DFT results

DFT-HSE06 run on α-Al2O3 [#167], Hg at the Al position, charge +1, spin 1, about C3 symmetry, nucleus: Hg with 6 O at 2.06 to 2.17 Å, part of the defect and with the most spin (remark: the isotropic part lacks core polarization) finished: smallest-magnitude principal value of the ¹⁹⁹Hg hyperfine tensor = -1526 MHz, ¹⁹⁹Hg principal hyperfine constant A_2 (middle in magnitude) = -1526 MHz, ¹⁹⁹Hg hyperfine tensor eigenvalue of largest absolute value = -1561 MHz